Simulation summary

| Crystal | Symmetry | Case | Functional | Shortest He-W interatomic distance [angstrom] | Shortest He-C interatomic distance [angstrom] | Distance from He to the nearest ideal C lattice site (vacant) [angstrom] |
|---|---|---|---|---|---|---|
| WC | P-6m2, #187 | He bound to the C vacancy, He coordinated by 4 W and 1 C | r2SCAN meta-GGA | 1.88 | 2.16 | 0.80 |